According to ωB97M-V/SMD//B3LYP-D4, the intermediate in the aqueous oxidation of the Ge-Si bond of GeH(SiH3)2-SiH3 (a cluster model of SiGe) by ClO⁻ (3 further explicit waters, etchant at 1 mol/L, multistep oxidation; at this point: with the bond whole) has a Ge-Si Wiberg bond order (bond to the leaving group) of 0.89, an IAO atomic charge at the Ge centre of -0.16 e and an IAO charge on the leaving Si of 0.56 e.